| Crystal | Symmetry | System | Functional | Remark | Result |
|---|---|---|---|---|---|
| NbSi2 | #180 | La-on-Si substitution | r²SCAN | - | partial charge on lanthanum from Bader analysis 0.75 e; local magnetic moment on La 0 Bohr magnetons; V_rel 18.8 Å^3; shortest lanthanum-niobium distance 2.74 Å; shortest lanthanum-silicon distance 2.85 Å |
| substitutional lanthanum on an zirconium site in a-Zr41Si11N48 | - | avg. over sites | r²SCAN | a learned potential made the glass | Bader partial charge of lanthanum 1.69 e; Bader volume of La 19.6 Å^3; magnetic moment of La 0 Bohr magnetons; distance from La to its nearest neighbor 2.37 Å |
| RuSi | #221 | La-on-Si substitution | r²SCAN | - | partial charge on lanthanum from Bader analysis 1.02 e; local magnetic moment on La 0 Bohr magnetons; V_rel 17.6 Å^3; shortest lanthanum-ruthenium distance 2.69 Å; shortest lanthanum-silicon distance 3.01 Å |
| interstitial La atom in densified a-SiO2 | - | q = 0, average of the lowest-energy sites of the cells | r²SCAN | the glass is a bond-switching model | Bader partial charge of lanthanum 2.10 e; net magnetic moment (spin) 1 Bohr magnetons |
| AuAl2 | #225 | La-on-Al substitution | r²SCAN | - | partial charge on lanthanum from Bader analysis 1.39 e; local magnetic moment on La 0 Bohr magnetons; V_rel 26.0 Å^3; shortest lanthanum-gold distance 2.83 Å; shortest lanthanum-aluminum distance 3.17 Å |